| formula | symmetry | theory | mass density [g/cm³] | formation energy with respect to competing phases [meV per atom] | E_coh per atom [eV/atom] | density of states at the Fermi energy [per eV per atom] |
|---|---|---|---|---|---|---|
| Y16Ru15SbO48 | P-1 | DFT-r2SCAN | 6.91 | 99 | 6.18 | 0.22 |